Calculated properties

[HSE06] niobium(V) oxytriiodide (#5), substitutional vanadium impurity at the Nb site, 1 of 6 replaced: theoretical maximum bandgap in the neighbourhood of the Fermi energy = 1.168 eV, theoretical E_gap (HOMO-LUMO) = 1.168 eV